Simulation summary

formula & space group & case & method & volume [Å³ per atom] \\
\hline
Rh4Sn7Pb & P-43m & - & HSE06 hybrid DFT & 21.4 \\
ordered Sn0.5Ge0.5 & P4/nmm & - & optB88-vdW & 25.4 \\
RbNaZnO2 & C2/c & - & GGA-PBEsol & 15.6 \\
K4PdPtS4 & Cm & - & PET-OMat-S (machine-learned potential) & 25.6 \\
ZrIrAuAl & F-43m & - & SevenNet-l3i5 (machine-learned potential) & 17.0 \\
Ge3C4 & R3m & - & PET-OMat-S (machine-learned potential) & 11.9 \\
OsSbS & P21/c & - & r2SCAN meta-GGA & 18.7 \\
VCo3Al2 & P4/mmm & - & GGA-PBEsol & 11.4 \\
MgCdGe2P4 & I-4 & - & PET-OMat-S (machine-learned potential) & 22.8 \\
Ag2ZnGeS3Te & Cm & - & optPBE-vdW & 24.4 \\
KRhS2 & P-3m1 & - & r2SCAN meta-GGA & 20.2 \\
calcium peroxide & Pna21 & biaxial ε_∥ = -2%, (001) plane & PET-OMat-S+D3(BJ) (machine-learned potential) & 12.2 \\